{"compound": "OsSi", "space_group": "Pm-3m, cubic", "system": "Si on Os's site paired with one Os vacancy", "method": "RPBE", "remark": "the same calculation in r2SCAN missed its lab check on diffusion in compounds; its lowest form is 2 × Os vacancy plus Si interstitial", "effective formation energy at 300 °C and exact stoichiometry [eV]": 3.32}
{"compound": "gas-phase dissociative ionization e⁻ + CoCp(CO)2 → Co(CO)2⁺ + Cp + 2 e⁻", "method": "ωB97M-V//ωB97X-D3(BJ)", "remark": "not checked against measurements; unsure, as CCSD(T) disagrees", "thermochemical threshold Eth(0 K) [eV]": 9.99}
{"compound": "monoclinic Ga2O3", "system": "interstitial Ar (Ar_i) diffusion, path: the lowest for long-range travel along one line, charge 0", "method": "HSE06 hybrid DFT", "remark": "not checked against measurements", "Em [eV]": 0.32, "pressure derivative of the migration barrier, dE_m/dP [Å³]": 0.5, "dE_m/dε for in-plane biaxial strain, (001) plane (ε > 0 in tension) [meV/%]": -10, "slope of the hopping barrier versus tensile strain for uniaxial loading along [100] [meV/%]": 2}
{"compound": "the gas-phase dissociation HfF4(CO)⁻ → HfF3(CO)⁻ + F", "method": "ωB97M-V//ωB97X-D3(BJ)", "remark": "not checked against measurements", "0 K dissociation energy [eV]": 6.27}
{"compound": "wurtzite AlN", "space_group": "P63mc", "system": "interstitial N, charge +1, spin 1, about Cs symmetry, nucleus: Al with 4 N at 1.86 to 1.90 Å, 4.43 Å from the atom with the most spin, mean of 2 alike", "method": "HSE06 hybrid DFT", "remark": "the isotropic part lacks core polarization", "isotropic component of the aluminum-27 hyperfine interaction [MHz]": 2.72, "axial hyperfine coupling constant b of ²⁷Al with A∥ = a + 2b [MHz]": 0.49}
{"compound": "NO adsorbed on Sc/Si-terminated ScSi(010) (axes c < a < b)", "method": "detailed balance with unit sticking on rev-vdW-DF2", "remark": "this method missed its lab check on binding energies", "base-10 logarithm of the desorption rate constant in s⁻¹ at 200 °C": -20.0, "base-10 logarithm of the desorption rate constant in s⁻¹ at 300 °C": -13.7, "base-10 logarithm of the desorption rate constant in s⁻¹ at 400 °C": -9.2}
{"compound": "reaction Pt(Cp)* → Pt* + (Cp)* on Si-terminated PtSi(011) (axes b < a < c)", "method": "harmonic transition-state theory on optB88-vdW//rev-vdW-DF2", "remark": "the same calculation in rev-vdW-DF2 missed its lab check on barriers; the saddle has no imaginary mode on a rigid slab", "log10(kf/s⁻¹) at 200 °C": 7.7, "log10(kf/s⁻¹) at 300 °C": 8.8, "log10(kf/s⁻¹) at 400 °C": 9.6, "common logarithm of the rate constant of the back reaction in s⁻¹ per site, at 300 °C and unit coverages": 12.2}
{"compound": "conversion of adsorbed Mo(NH3)F2 to adsorbed Mo(NH2)(HF)F on Mo/N-terminated β-Mo2N(001)", "method": "optB88-vdW//rev-vdW-DF2", "remark": "this method puts whole depositions too far uphill", "surface reaction energy ΔE, each adsorbate in its own cell [eV]": 0.95}
{"compound": "InGaZnO4", "space_group": "P2/m", "system": "vacancy of O, with its cations ordered, on the O site with 3 In + 1 Zn neighbours at a mean 2.12 Å, net spin 0 μB at charge +2 and 1 μB at charge +1, in a metastable form at charge +2", "method": "r2SCAN meta-GGA", "remark": "one charge is never the lowest (negative U); such barriers missed their lab check, and real ones can be far lower", "classical hole trapping barrier from configuration-coordinate potential energy curves, defect charge +1 before capture [eV]": 0.20}
{"compound": "m-Hf0.5Zr0.5O2 (001) slab in vacuum (P21/c, 8 cation layers)", "system": "interleaved Hf and Zr planes, top and bottom surfaces each with 2 H2O adsorbed per 27 Å² cell", "method": "r²SCAN+rVV10", "remark": "not checked against measurements; sensitive to the arrangement of H", "average metal–oxygen bond distance for O bonded to 2 cations on the side with the lower vacuum level [angstrom]": 2.04, "average net charge from Bader partitioning for oxygen bonded to 2 cations at the surface with the lower vacuum energy level [e]": -1.28, "average metal–oxygen bond distance for O bonded to 3 cations on the side with the lower vacuum level [angstrom]": 2.10, "average net charge from Bader partitioning for oxygen bonded to 3 cations at the surface with the lower vacuum energy level [e]": -1.31, "average metal–oxygen bond distance for O bonded to 4 cations on the side with the lower vacuum level [angstrom]": 2.21, "average net charge from Bader partitioning for oxygen bonded to 4 cations at the surface with the lower vacuum energy level [e]": -1.35}
{"compound": "θ-Al2O3", "space_group": "C2/m, monoclinic", "system": "vacant Al site, charge -2, spin 1/2, on the Al site with 4 O at a mean 1.77 Å, about Cs symmetry, nucleus: O with 4 Al at 1.80 to 2.07 Å, 2.62 Å from the atom with the most spin, mean of 2 alike", "method": "r²SCAN on HSE06 geometries", "remark": "in a test radical the isotropic part was over 25% off the all-electron value", "Fermi contact hyperfine coupling a_iso of ¹⁷O [MHz]": -8.55, "¹⁷O anisotropic hfi parameter (A∥ − a)/2 [MHz]": -6.84}
{"compound": "Sr_i in amorphous SiO2", "system": "EF at midgap", "method": "r²SCAN+rVV10 on r²SCAN geometries", "remark": "not checked against measurements; a learned potential made the glass", "preferred charge state [e]": 2}